Simulation summary

With r2SCAN+rVV10, we obtain for Ba2 Bi2 Se1 Sr2 (#139) (remark: has imaginary modes) a phonon ω_min (imaginary modes negative) of -44 1/cm, a largest phonon frequency in the Brillouin zone of 266 1/cm and a maximum ω_LO(Γ) of 266 1/cm. Calculations on Cu1 In1 S2 (#160) with r2SCAN meta-GGA (remark: has imaginary modes) yield a phonon ω_min (imaginary modes negative) of -10 1/cm, a largest phonon frequency in the Brillouin zone of 342 1/cm and a maximum ω_LO(Γ) of 338 1/cm. Calculations on Al1 F5 Li2 (#63) with r2SCAN meta-GGA (remark: has imaginary modes) yield a phonon ω_min (imaginary modes negative) of -35 1/cm, a largest phonon frequency in the Brillouin zone of 763 1/cm and a maximum ω_LO(Γ) of 763 1/cm. With r2SCAN meta-GGA, we obtain for Ag1 Bi1 Ca2 S4 (#42) (remark: has imaginary modes) a phonon ω_min (imaginary modes negative) of -47 1/cm, a largest phonon frequency in the Brillouin zone of 302 1/cm and a maximum ω_LO(Γ) of 302 1/cm.